First-principles data

BP, sheet | DFT-PBEsol | IP: 5.16 eV